Q: What does DFT-PBEsol give for Ag2Au8NbTa (P4/mmm) (uniaxially strained by -0.75% along [001]) (remark: doubtful)?
A: The E_strain is 0.091 meV per atom.

Task: estimate the PET-OMat-S (machine-learned potential) result for ordered In0.2Al0.8Sb (Imm2).
Answer: formation enthalpy -0.1 eV/atom

Task: estimate the HLE17 result for zinc-blende BeTe ((111) in-plane biaxial strain of +0.8%).
Answer: m_e* 0.41 m0

Task: estimate the RPA@r2SCAN result for NbTiSe (P4/nmm).
Answer: formation enthalpy -0.8 eV/atom

Q: What does optPBE-vdW give for V7PdGe4 (P-3m1)?
A: The electronic density of states near the Fermi level (within about 0.4 eV) is 0.977 states/eV per atom.

Task: estimate the DFT-HSE06 result for V2PbSrO8 (P-3).
Answer: theoretical band gap E_g 3.9 eV

Q: What does BLYP+D3 give for Mg4CdHgSe6 (P1)?
A: The theoretical minimum vertical band gap is 1.715 eV.

Task: estimate the DFT-PBEsol result for Al6CuPtRu (P4mm).
Answer: formation enthalpy -0.4 eV/atom

Q: What does DFT-PBEsol give for Sn2Si5C (I-4) ((001) in-plane biaxial strain of +3.6%)?
A: The theoretical band gap E_g is 0.0 eV.

Task: estimate the PET-MAD-S 1.6 (machine-learned potential) result for Sc3InGa2Al4N10 (C2).
Answer: mean atomic volume 12 Å³ per atom

Q: What does r2SCAN+D3(BJ) give for He (P63/mmc) (under 1.5 GPa)?
A: The theoretical minimum vertical band gap is 20.12 eV.

Task: estimate the GAM result for double perovskite BiCuCs2Cl6.
Answer: mean atomic volume 31 Å³ per atom